A Re substitutional on Hf (Re_Hf) in baddeleyite-type HfO₂ (spin state with total moment 2 μB for defect charge +1 and 3 μB for defect charge 0) was studied in DD-r2SCAN, where its donor level (+1/0) above E_v equals 3.26 eV and its donor level (+1/0) below E_c equals 3.32 eV.